| Formula | Case | Functional | Remark | Initial-state Si 2p binding-energy shift caused by the defect (one atom 3.4 Å from the defect's centre) [eV] | Initial-state C 1s binding-energy shift caused by the defect (one atom 3.6 Å from the defect's centre) [eV] | Initial-state Si 2p binding-energy shift caused by the defect (one atom 3.8 Å from the defect's centre) [eV] | Initial-state C 1s binding-energy shift caused by the defect (one atom 4.2 Å from the defect's centre) [eV] | Initial-state C 1s binding-energy shift caused by the defect (one atom 4.3 Å from the defect's centre) [eV] |
|---|---|---|---|---|---|---|---|---|
| SiO2/4H-SiC (polar faces) | C dangling bond (backed by three Si) with added NH2 (charge 0; 0.6 Å into the amorphous SiO2 from the interface at the C face (000-1) of 4H-SiC; nearest its centre are N at 0.3 Å, H at 1.0 Å and H at 1.0 Å) in a stack | PBEsol on HSE06 geometries | atoms' shifts narrowly missed their lab check; one small model of the interface | 0.08 | 0.06 | 0.03 | 0.00 | 0.04 |